Within r²SCAN, C migration by the interstitial mechanism in cubic Y2O3 (space group Ia-3) (path: the lowest for long-range travel, charge +4) (remark: not checked against measurements) is found to have a migration barrier of 2.05 eV.
Ag migration by the vacancy mechanism in Re (space group P63/mmc) (on Re's site, paired with a vacancy of Re) was studied in RPBE on r2SCAN geometries (remark: not checked against measurements), where its migration barrier (within the (001) plane) equals 1.71 eV, its upper bound on the migration barrier (in all three dimensions) equals 1.95 eV, its top of the highest hop in which the guest moves (above the lowest guest-vacancy pair) equals 1.33 eV and its solute-vacancy binding energy (positive if they attract) equals 0.25 eV.
Within RPBE, Ni-Si divacancy in Ni2Si (space group Pnma) (remark: the same calculation in r2SCAN missed its lab check on diffusion in compounds; a lower path may exist) is found to have a migration barrier (along a) of 0.89 eV, an activation energy of diffusion, formation plus migration (along a, stoichiometric crystal at 300 °C) of 2.48 eV, a migration barrier counted from the lowest metastable state on its path (along a) of 0.82 eV, a migration barrier (along b) of 0.91 eV, an activation energy of diffusion, formation plus migration (along b, stoichiometric crystal at 300 °C) of 2.50 eV and a migration barrier counted from the lowest metastable state on its path (along b) of 0.82 eV.
Within r²SCAN, the Rh adatom on fcc Rh(100) (bulk-truncated surface, enlarged supercell with 175 sites) (remark: this method missed its lab check; may include the magnetism of the slab's underside; uses lower magnetic states in which it wasn't relaxed) is found to have a migration barrier of 0.93 eV.
Mn hopping between interstitial positions in TiC (space group Fm3̄m) was studied in optB86b-vdW on r2SCAN geometries (remark: not checked against measurements), where its migration barrier (in all three dimensions) equals 0.37 eV and its solution energy at the highest saddle (against bulk Mn) equals 6.59 eV.
Within r²SCAN, migration of the Nb(Ir)–Vac(Ir) pair in face-centered cubic Ir (path: the lowest for long-range travel) is found to have a migration barrier of 2.62 eV.
diffusion of the Co self-interstitial in bulk CoSi2 was studied in GGA-PBEsol (remark: the same calculation in r2SCAN missed its lab check), where its migration barrier equals 2.58 eV.
H hopping between interstitial positions in alpha-quartz SiO₂ (space group P3₂21) (path: the lowest for long-range travel along one line, charge -1) was studied in r²SCAN (remark: not checked against measurements), where its migration barrier equals 0.30 eV.
Within HSE06 on r2SCAN geometries, Ag hopping between interstitial positions in TiN (space group Fm3̄m) (remark: not checked against measurements; a hybrid on so coarse a k-mesh is unreliable in a metal) is found to have a migration barrier (in all three dimensions) of 0.63 eV.
H hopping between interstitial positions in monoclinic HfO₂ (space group P2₁/c) (path: the lowest for long-range travel within one plane, charge +1) was studied in GGA-PBEsol (remark: not checked against measurements), where its migration barrier equals 0.50 eV.
Within GGA-PBEsol, surface V_Si on Ti₅Si₃(0001) (Mn₅Si₃ prototype, Si/Ti termination) (bulk-truncated surface, most stable termination) (remark: the same calculation in r2SCAN missed its lab check on pure metals' adatoms; uses lower magnetic states in which it wasn't relaxed) is found to have a migration barrier of 2.39 eV and an activation energy of diffusion, formation plus migration (stoichiometric crystal at 300 °C) of 2.89 eV.
Within optB86b-vdW on r2SCAN geometries, W migration by the vacancy mechanism in MoSi2 (space group I4/mmm) (on Mo's site, paired with a vacancy of Mo) (remark: not checked against measurements; a structure wasn't relaxed in its final electronic state; activation energies built on it missed their lab check) is found to have a migration barrier (within the (001) plane) of 6.29 eV, a upper bound on the migration barrier (in all three dimensions) of 8.67 eV and a top of the highest hop in which the guest moves (above the lowest guest-vacancy pair) of 6.29 eV.
Li diffusion by exchange with a vacancy in HfN (space group Fm3̄m) (substitutional on the Hf site, paired with V_Hf) was studied in RPBE on r2SCAN geometries (remark: not checked against measurements; activation energies built on it missed their lab check), where its migration barrier (in all three dimensions) equals 3.39 eV and its top of the highest hop in which the guest moves (above the lowest guest-vacancy pair) equals 1.30 eV.
the Rh adatom on Si-terminated B20 RhSi(111) (ideal cut, lowest-energy termination) was studied in GGA-PBEsol (remark: the same calculation in r2SCAN missed its lab check on pure metals' adatoms; this ideal face wouldn't be stable in equilibrium), where its migration barrier equals 2.22 eV.
Within GGA-PBEsol, migration of the Ge(C)–Vac(C) pair in C (space group Fd3̄m) (path: the lowest for long-range travel, charge -2) is found to have a migration barrier of 7.89 eV.
Within r²SCAN, migration of the B(Sc)–Vac(Sc) pair in cubic Sc₂O₃ (space group Ia3̄) (path: the lowest for long-range travel, charge -3) (remark: not checked against measurements) is found to have a migration barrier of 2.74 eV.
Migration of the Si(Zr)–Vac(Zr) pair in m-ZrO₂ (path: the lowest for long-range travel within one plane, charge -4) was studied in GGA-PBEsol (remark: not checked against measurements), where its migration barrier equals 4.11 eV.
diffusion of the interstitial H along the Σ5 (210)[001] symmetric tilt grain boundary in L12 Al3Sc was studied in RPBE (remark: not checked against measurements), where its migration barrier (along [001]) equals 0.38 eV, its migration barrier (along [1-20]) equals 0.47 eV, its migration barrier in the easiest direction minus the bulk's equals 0.23 eV and its migration barrier in the easiest direction minus the bulk's, plus the segregation energy equals -0.21 eV.
Within r²SCAN, the Ta vacancy on Si/Ta-terminated C40 TaSi2(11-20) (ideal cut, lowest-energy termination) (remark: this method missed its lab check on pure metals' adatoms; a lower path may exist; a lower form of the defect may exist; this ideal face wouldn't be stable in equilibrium) is found to have a migration barrier (along [001]) of 3.83 eV.
Within RPBE, F hopping between interstitial positions in hcp Co (space group P6₃/mmc) (path: the lowest for long-range travel) is found to have a migration barrier of 0.37 eV.
diffusion of the interstitial N in bulk CsCl-type RhAl was studied in RPBE (remark: not checked against measurements), where its migration barrier equals 0.15 eV.
Na hopping between interstitial positions in Si₂N₂O (space group Cmc2₁) (path: the lowest for long-range travel along one line, charge +1) was studied in GGA-PBEsol (remark: not checked against measurements), where its migration barrier equals 0.50 eV, its migration volume (positive if pressure raises the barrier) equals 4.4 Å³, its slope of the migration barrier with tensile biaxial strain in the (001) plane equals -50 meV/% and its slope of the migration barrier with tensile strain under uniaxial stress along [100] equals 14 meV/%.
Cu diffusion by exchange with a vacancy in Ta₄N₃ (space group I4/mmm) (ordered compound, not a random alloy, X_Ta–V_Ta pair (X = migrating atom)) was studied in RPBE on r2SCAN geometries (remark: not checked against measurements; activation energies built on it missed their lab check), where its migration barrier (within the (001) plane) equals 4.09 eV, its upper bound on the migration barrier (in all three dimensions) equals 4.54 eV and its top of the highest hop in which the guest moves (above the lowest guest-vacancy pair) equals 1.11 eV.
Within r²SCAN, diffusion of the Mo self-interstitial along the coincidence interface of tetragonal MoSi2(110) with TiN(001) (coincidence-site match of 6:12 surface cells, θ = 1.7°, TiN strain 2.7%, -3.8%) (remark: this method missed its lab check; an idealized interface; the defect's lowest form includes an antisite, and might come apart; a path might leave an antisite behind) is found to have a migration barrier (along [-111]) of 2.70 eV, a migration barrier (in the plane, perpendicular to [-111]) of 2.70 eV, a migration barrier in the easiest direction minus the bulk's of 1.31 eV and a migration barrier in the easiest direction minus the bulk's, plus the segregation energy of -5.55 eV.
Within r²SCAN, Al diffusion by exchange with a vacancy in Os (space group P6₃/mmc) (substitutional on the Os site, paired with V_Os) (remark: not checked against measurements) is found to have a migration barrier (within the (001) plane) of 3.05 eV, a upper bound on the migration barrier (in all three dimensions) of 3.11 eV, a top of the highest hop in which the guest moves (above the lowest guest-vacancy pair) of 0.88 eV and a solute-vacancy binding energy (positive if they attract) of 0.38 eV.
Within r²SCAN, migration of the Zr(Ni)–Vac(Ni) pair in orthorhombic NiSi (space group Pnma) (path: the lowest for long-range travel along one line) (remark: not checked against measurements) is found to have a migration barrier of 2.22 eV.
Within optB86b-vdW on r2SCAN geometries, Si migration by the vacancy mechanism in NbN (space group P-6m2) (on N's site, paired with a vacancy of N) (remark: not checked against measurements; activation energies built on it missed their lab check) is found to have a migration barrier (within the (001) plane) of 3.37 eV, a upper bound on the migration barrier (in all three dimensions) of 5.73 eV and a top of the highest hop in which the guest moves (above the lowest guest-vacancy pair) of 2.21 eV.
Within r²SCAN, complex of one Ru atom on an Al site and one Al vacancy in RuAl (space group Pm3̄m) (remark: this method missed its lab check on diffusion in compounds; its lowest form is Ru vacancy plus 2 × Ru on Al's site; uses lower magnetic states in which it wasn't relaxed) is found to have a migration barrier of 2.80 eV, an activation energy of diffusion, formation plus migration (stoichiometric crystal at 300 °C) of 5.89 eV and a saddle-point energy relative to the unreconstructed defect of 1.52 eV.
diffusion of the Ti vacancy in bulk C54 TiSi2 was studied in RPBE (remark: the same calculation in r2SCAN missed its lab check), where its migration barrier equals 3.57 eV.
Within RPBE, diffusion of the Ni self-interstitial along the Σ3 (111)[1-10] symmetric tilt grain boundary in CsCl-type NiAl (remark: not checked against measurements) is found to have a migration barrier (along [1-10]) of 1.75 eV, a migration barrier (along [11-2]) of 1.75 eV, a migration barrier in the easiest direction minus the bulk's of 1.57 eV and a migration barrier in the easiest direction minus the bulk's, plus the segregation energy of -1.73 eV.
Within r²SCAN, the Si vacancy on Os/Si-terminated CsCl-type OsSi(110) (ideal cut) (remark: this method missed its lab check on pure metals' adatoms; this ideal face wouldn't be stable in equilibrium; uses lower magnetic states in which it wasn't relaxed) is found to have a migration barrier (along [001]) of 0.43 eV, an activation energy of diffusion, formation plus migration (along [001], stoichiometric crystal at 300 °C) of 3.19 eV, a migration barrier (across [001]) of 1.55 eV and an activation energy of diffusion, formation plus migration (across [001], stoichiometric crystal at 300 °C) of 4.31 eV.
Ni hopping between interstitial positions in zinc-blende Si₀.₅Ge₀.₅ (an ordered alloy, path: the lowest for long-range travel, charge 0) was studied in GGA-PBEsol (remark: not checked against measurements), where its migration barrier equals 0.30 eV, its migration volume (positive if pressure raises the barrier) equals -3.4 Å³, its slope of the migration barrier with tensile biaxial strain in the (001) plane (minimum over orientations) equals 21 meV/%, its slope of the migration barrier with tensile biaxial strain in the (001) plane (maximum over orientations) equals 21 meV/%, its slope of the migration barrier with tensile strain under uniaxial stress along [110] (minimum over orientations) equals -5 meV/% and its slope of the migration barrier with tensile strain under uniaxial stress along [110] (maximum over orientations) equals 25 meV/%.